Computed values

With HSE06, we obtain for a substitutional vanadium impurity at the B site in zinc blende boron arsenide a d_min(V–B), q = +1 of 2.15 Å, a V displacement from the ideal lattice site, charge state +1 of 1.95 Å, a d_min(V–B), q = 0 of 2.16 Å, a V displacement from the ideal lattice site, charge state 0 of 1.93 Å, a d_min(V–B), q = -1 of 2.25 Å and a V displacement from the ideal lattice site, charge state -1 of 1.84 Å.